Calculated properties

r2SCAN+rVV10 predicts that a 2D slab of O3Pb2Zn has a mean electron mass of 0.50 electron masses. PBE+D4 predicts that In6Al2N7As (space group Cm) has a density of states within about 0.4 eV of the Fermi level of 0.059 states/eV per atom.